DFT results

HSE12 predicts that the (0 1 0) HfZr$_{2}$MoC$_{4}$ surface in C2/m (8.1 Å film) (remark: doubtful: it includes the strain energy of another functional's geometry) has a surface formation energy of 3.16 J/m².
HSE06 predicts that the (0001) Mg$_{4}$Zn$_{3}$ surface in P6$_{3}$/m (4.6 Å film) (remark: doubtful: it includes the strain energy of another functional's geometry) has a surface formation energy of 0.66 J/m².